Crystal	Space group	Case	Functional	Result
Ba-Ga-Sn compound Ba2Ga7Sn	C222	Ge dopant on a Ga site (site 3 of 5), 1 out of 21	PBEsol	energy of substitution 0.18 eV
Hf2K2Br5Cl	Amm2	-	MACE-MPA-0 (machine-learned potential)	enthalpy of formation -1.38 eV/atom